First-principles data

r2SCAN ΔSCF on r2SCAN+rVV10 geometries predicts that a surface Si atom (bonded to Si and 2 Ge, and to Cl and Ti of the adsorbate; 0.7 Å below the adsorbate-free surface's top heavy atom) beside reacted TiCl4 (split into Cl3Ti (on Ge and Si) and Cl (on Si)) on bare Si0.5Ge0.5(100), with buckled dimers (p(2×2)) (coverage 0.82 per nm²) (remark: its lab check passed, but had no case like this; one random arrangement of the alloy; other products may be lower) has a core-level Si 2p3/2 binding energy (from the vacuum level of the adsorbate-free surface, calibrated to one measured line) of 105.06 eV, a core-level Si 2p3/2 binding-energy shift (relative to the substrate's own line) of 0.85 eV, an initial-state part of the Si 2p3/2 shift (relative to the substrate's own line) of 0.77 eV and a final-state (screening) part of the Si 2p3/2 shift (relative to the substrate's own line) of 0.08 eV.
PBEsol ΔSCF on r2SCAN+rVV10 geometries gives a Si atom (in SiH3; bonded to 3 H, and to Si of the surface) of reacted Si2H6 (split into H5NSi (with NH2 from the slab, with no bond to the surface) and SiH3 (on Si)) on Si(100)(2×1) with 0.5 ML NH2 and 0.5 ML H paired on each dimer, with NH2 confined to one side of the row (coverage 0.85 per nm²) (remark: its lab check passed, but had no case like this; other products may be lower) a core-level Si 2p3/2 binding energy (from the vacuum level of the adsorbate-free surface, calibrated to one measured line) of 104.22 eV and a core-level Si 2p3/2 binding-energy shift (relative to the substrate's own line) of 0.83 eV.
PBEsol ΔSCF on r2SCAN+rVV10 geometries predicts that a surface Si atom (bonded to 4 Ni and Si, and to Ti and I of the adsorbate; level with the adsorbate-free surface's top heavy atom) beside intact adsorbed TiI4 on clean NiSi(010) surface (indexed in Pnma with b as the shortest axis) (coverage 0.89 per nm²) (remark: its lab check passed, but had no case like this; the thin slab distorts; the surface is metastable, as it has a lower form; partly dissociated, with a bond stretched by over 18%; at best metastable, as a reacted form is lower) has a core-level Si 2p3/2 binding energy (from the Fermi level, calibrated to one measured line) of 99.68 eV and a core-level Si 2p3/2 binding-energy shift (relative to the substrate's own line) of -0.09 eV.
PBEsol ΔSCF on r2SCAN+rVV10 geometries gives a surface Si atom (bonded to 3 N, and to C of the adsorbate; 0.2 Å below the adsorbate-free surface's top heavy atom) beside reacted dicobalt hexacarbonyl tert-butylacetylene (split into C12H9Co2O6 (on N and Si) and H (on N)) on β-Si3N4 (0001) surface without adsorbates (coverage 0.67 per nm²) (remark: its lab check passed, but had no case like this; the surface is metastable, as it has a lower form; other products may be lower) a core-level Si 2p3/2 binding energy (from the vacuum level of the adsorbate-free surface, calibrated to one measured line) of 107.16 eV and a core-level Si 2p3/2 binding-energy shift (relative to the substrate's own line) of 0.43 eV.
HSE06 ΔSCF on r2SCAN+rVV10 geometries predicts that a Si atom (in a molecule with no bond to the surface; bonded to 3 O and C) of intact adsorbed SiPh(OMe)3 on silylated SiO2 (α-cristobalite, (101) face) with 2.4 –OSi(CH₃)₃ and 2.4 residual OH per nm² (coverage 0.61 per nm²) (remark: its lab check passed, but had no case like this; one of several forms of this termination) has a core-level Si 2p3/2 binding energy (from the vacuum level of the adsorbate-free surface, calibrated to one measured line) of 107.03 eV and a core-level Si 2p3/2 binding-energy shift (relative to the substrate's own line) of -0.84 eV.